Computed values

formula & space group & case & method & remark & lowest principal elastic dipole moment at charge -2 and E$_F$ = E$_v$ (positive sign: defect expands the lattice) [eV] & elastic dipole P$_{mid}$ (intermediate eigenvalue, positive for outward expansion of the crystal), charge -2, E$_F$ = VBM [eV] & largest elastic dipole eigenvalue at charge -2, Fermi energy at the valence-band maximum (positive if the lattice expands) [eV] \\
\hline
monoclinic hafnia & P2$_1$/c, #14 & substitutional Cd impurity at the Hf site, in its lowest form at each charge & DD-r2SCAN & not checked against measurements & 7.5 & 9.3 & 17.4 \\